Formula; Theory; Remark; n-type Schottky barrier [eV]; p-type Schottky barrier [eV]
Pm-3m CuAu3(110) on F-43m CdS(110); r2SCAN+rVV10 with HSE06 band edges; this method failed a lab check: a barrier's change between two metals on one substrate; 0.72; 1.39
Ca2N on 3C-SiC(110); r2SCAN with HSE06 band edges; this method failed its lab check; 0.56; 1.66